DFT results

| crystal | case | functional | remark | result |
|---|---|---|---|---|
| pristine TiN(100) | inhibitor layer of trichloro(propyl)silane (bound by Si(nPr)Cl3 → SiC3H7Cl2* + Cl*), slab cell with a surface area of 1.78 nm² | rev-vdW-DF2//r2SCAN+rVV10 | r2SCAN+rVV10 missed its lab check on layers' densities and losses; its electronic state is in doubt | saturation density of molecules, until sites are exhausted or further molecules bind over 0.7 eV more weakly than the first 1.7 molecules per nm² |
| amorphous HfO2 with 6.7 OH/nm² | inhibitor layer of (dimethylamino)dimethyl(3,3,3-trifluoropropyl)silane (bound by SiMe2(C2H4CF3)(NMe2) + H* → SiC5H10F3* + C2H7N), slab cell with a surface area of 1.19 nm² | HSE06-D3(BJ)//r2SCAN+rVV10 | r2SCAN+rVV10 missed its lab check on layers' densities and losses; one patch of a glass that a learned potential made | saturation density of molecules, until sites are exhausted or further molecules bind over 0.5 eV more weakly than the first 1.7 molecules per nm² |